[r2SCAN] CaAg2ZnGa intermetallic in Imm2: resistivity times mean free path along worst axis = 14.5 ×10⁻¹⁶ Ω m²
[r2SCAN] NiPt intermetallic in I41/amd: resistivity times mean free path along worst axis = 8.21 ×10⁻¹⁶ Ω m², spin polarisation of current = 19 %
[r2SCAN] PdPt12Cu3 intermetallic in P4/mmm: resistivity times mean free path along worst axis = 8.41 ×10⁻¹⁶ Ω m²
[r2SCAN] Pt2Ag3Au4 intermetallic in C2/m: resistivity times mean free path along worst axis = 15.1 ×10⁻¹⁶ Ω m²
[r2SCAN] YPt2Al3 intermetallic in P6/mmm: resistivity times mean free path along worst axis = 21.9 ×10⁻¹⁶ Ω m²
[r2SCAN] NiCu5Zn6 intermetallic in Immm: resistivity times mean free path along worst axis = 9.32 ×10⁻¹⁶ Ω m²
[r2SCAN] YFePdSi2 in I-4m2: resistivity times mean free path along worst axis = 19.5 ×10⁻¹⁶ Ω m²
[r2SCAN] La7Ir5 intermetallic in C2/m: resistivity times mean free path along worst axis = 28.7 ×10⁻¹⁶ Ω m²
[r2SCAN] Ru2GaP in P4/mmm: resistivity times mean free path along worst axis = 17.8 ×10⁻¹⁶ Ω m²
[r2SCAN] BaAg intermetallic in Cmcm: resistivity times mean free path along worst axis = 29.6 ×10⁻¹⁶ Ω m²
[r2SCAN] YIn8 intermetallic in I4/mmm: resistivity times mean free path along worst axis = 15.9 ×10⁻¹⁶ Ω m²
[r2SCAN] BaInSi (barium indium silicide) in P63/mmc: resistivity times mean free path along worst axis = 30.5 ×10⁻¹⁶ Ω m²
[r2SCAN] MgAg2Zn6 intermetallic in Immm: resistivity times mean free path along worst axis = 11.2 ×10⁻¹⁶ Ω m²
[r2SCAN] Ca6Rh2Sn in Immm: resistivity times mean free path along worst axis = 101 ×10⁻¹⁶ Ω m², spin polarisation of current = 15 %
[r2SCAN+rVV10] MgZrSb2 (magnesium zirconium antimonide) in P-3m1: resistivity times mean free path along worst axis = 55.8 ×10⁻¹⁶ Ω m²
[r2SCAN] La2Ir4CuGe3 (lanthanum iridium copper germanide) in P-4m2: resistivity times mean free path along worst axis = 42.6 ×10⁻¹⁶ Ω m²
[r2SCAN] Ca4LaMg5 intermetallic in P4/mmm: resistivity times mean free path along worst axis = 22.9 ×10⁻¹⁶ Ω m², spin polarisation of current = -5 %
[r2SCAN] LaZr2Ga2 intermetallic in I4/mmm: resistivity times mean free path along worst axis = 17.0 ×10⁻¹⁶ Ω m², spin polarisation of current = 27 %
[r2SCAN] Ca5C4S in Cm: resistivity times mean free path along worst axis = 154 ×10⁻¹⁶ Ω m², spin polarisation of current = -14 %
[r2SCAN] MnPt5Ga in P4/mmm: resistivity times mean free path along worst axis = 11.5 ×10⁻¹⁶ Ω m², spin polarisation of current = 20 %
[r2SCAN] Ba6RhAu2S (barium rhodium gold sulfide) in R3: resistivity times mean free path along worst axis = 50.4 ×10⁻¹⁶ Ω m²
[r2SCAN] MgTi2Pd9 in P4/mmm: resistivity times mean free path along worst axis = 27.7 ×10⁻¹⁶ Ω m²
[r2SCAN] BaGaN (barium gallium nitride) in Cm: resistivity times mean free path along worst axis = 132 ×10⁻¹⁶ Ω m²
[r2SCAN] Pd5Pt6In intermetallic in Immm: resistivity times mean free path along worst axis = 9.43 ×10⁻¹⁶ Ω m²